## tetragonal RbPb2Br5 (rubidium lead bromide) (I4/mcm), neutral V_Rb, 32-atom simulation cell, with respect to the elemental phases
PET-MAD-S 1.6+D3(BJ) (machine-learned potential) results
ΔEf: 4.26 eV

## monoclinic CaCu6Al6 intermetallic (C2/m), neutral Al_Cu (site 1 of 2), 26-atom simulation cell, with respect to the elemental phases
DFT (PBEsol) results
ΔEf: 0.05 eV

## tetragonal ScTi2Al4 intermetallic (I4/mmm), neutral Al_Ti, 28-atom simulation cell, with respect to the elemental phases
DFT (PBEsol) results
ΔEf: 0.46 eV

## tetragonal Ba8Mg intermetallic (I4/mmm), neutral V_Ba (next to 13 Ba and 1 Mg), supercell size: 27 atoms, chemical potential limit: Mg-rich
OFR2 results
remark: doubtful: it includes the strain energy of another functional's geometry
ΔEf: 0.92 eV

## Ti2CdC (P63/mmc), neutral O interstitial, 32-atom cell, from the pure elements
SOGGA results
remark: doubtful: it includes the strain energy of another functional's geometry
ΔEf: -3.50 eV

## trigonal Ga3PAs2 (P3m1), neutral P_Ga (site 2 of 6), 36-atom simulation cell, with respect to the elemental phases
HSE06 hybrid DFT results
remark: doubtful: it includes the strain energy of another functional's geometry
ΔEf: 3.17 eV

## orthorhombic Y4AlS3 (yttrium aluminum sulfide) (Cmmm), neutral Y_i, 32-atom simulation cell, with respect to the elemental phases
optB86b-vdW results
remark: doubtful: it includes the strain energy of another functional's geometry
ΔEf: 3.87 eV

## SnGe7 (P-4m2), neutral Sn vacancy, 32-atom cell, Ge-rich
PET-MAD-S 1.6 (machine-learned potential) results
ΔEf: 2.48 eV

## MgRuNiGa (Pmmm), neutral H interstitial, 32-atom cell, from the pure elements
DFT (PBEsol) results
ΔEf: -0.19 eV

## tetragonal Ag8Ga intermetallic (I4/mmm), neutral V_Ag (next to 10 Ag and 2 Ga), supercell size: 27 atoms, chemical potential limit: Ga-rich
r2SCAN meta-GGA results
ΔEf: 0.66 eV

## trigonal TiWCo8Al2 intermetallic (P3m1), neutral V_Al (next to 3 Al, 12 Co and 1 Ti), 36-atom simulation cell, with respect to the elemental phases
DFT (PBEsol) results
ΔEf: 2.82 eV

## HfFePdAl (I-4m2), neutral Pd-on-Hf antisite, 32-atom cell, from the pure elements
r2SCAN meta-GGA results
ΔEf: 0.78 eV

## orthorhombic Ti6CuAl5 intermetallic (Cmmm), neutral V_Ti (next to 6 Al, 2 Cu and 4 Ti), 36-atom simulation cell, with respect to the elemental phases
DFT-LDA results
remark: doubtful: it includes the strain energy of another functional's geometry
ΔEf: 2.27 eV

## FeBiO4 (I41md), neutral O vacancy (2-fold site), 36-atom cell, from the pure elements
HSE06 hybrid DFT results
remark: doubtful: it includes the strain energy of another functional's geometry
ΔEf: 4.24 eV

## orthorhombic Ga8As5Sb3 (Pmm2), neutral V_As (site 3 of 4), 32-atom simulation cell, with respect to the elemental phases
AM05 results
remark: doubtful: it includes the strain energy of another functional's geometry
ΔEf: 3.19 eV

## monoclinic Cd2Zn2S3Te (Pm), neutral V_Cd (next to 4 S), 32-atom simulation cell, with respect to the elemental phases
r2SCAN+SOC results
remark: doubtful: it includes the strain energy of another functional's geometry
ΔEf: 3.67 eV

## monazite-type LaAsO4, neutral V_As, 24-atom simulation cell, with respect to the elemental phases
r2SCAN meta-GGA results
ΔEf: 7.95 eV

## triclinic Hf2Ta3Mo3C8 (hafnium tantalum molybdenum carbide) (P1), neutral Mo_Ta (site 2 of 3), 32-atom simulation cell, with respect to the elemental phases
HSE06 hybrid DFT results
remark: doubtful: it includes the strain energy of another functional's geometry
ΔEf: 1.83 eV

## tetragonal Ti2PdSi2 (titanium palladium silicide) (P4/mbm), neutral Si_Pd, 30-atom simulation cell, with respect to the elemental phases
HSE06 hybrid DFT results
remark: doubtful: it includes the strain energy of another functional's geometry
ΔEf: 2.22 eV

## HfPtGa6 (R-3m), neutral Hf interstitial, 32-atom cell, from the pure elements
r2SCAN+SOC results
remark: doubtful: it includes the strain energy of another functional's geometry
ΔEf: -0.17 eV

## rhombohedral LaFeAl2O6 (lanthanum iron aluminum oxide) (R3), neutral V_Al (site 2 of 2), 40-atom simulation cell, with respect to the elemental phases
optB88-vdW results
remark: not the ground state; doubtful: it includes the strain energy of another functional's geometry
ΔEf: 9.59 eV

## monoclinic Na4FeO3 (sodium iron oxide) (Cc), neutral V_Na (site 1 of 4), 32-atom simulation cell, with respect to the elemental phases
optPBE-vdW results
remark: doubtful: it includes the strain energy of another functional's geometry
ΔEf: 1.44 eV

## tetragonal YFe2Ga2C (yttrium iron gallium carbide) (P4/mmm), neutral C_Ga, 24-atom simulation cell, with respect to the elemental phases
DFT-LDA results
remark: doubtful: it includes the strain energy of another functional's geometry
ΔEf: 2.79 eV

## rhombohedral In6PAs5 (R3), neutral V_As (site 3 of 3), 48-atom simulation cell, with respect to the elemental phases
r2SCAN meta-GGA results
remark: doubtful
ΔEf: 3.02 eV